Pb4Se3S (space group Pm-3m) | WC (remark: doubtful: it includes the strain energy of another functional's geometry) | energy relative to the composition-weighted average of PbSe and PbS in their Fm3̄m forms: 9.501 meV/atom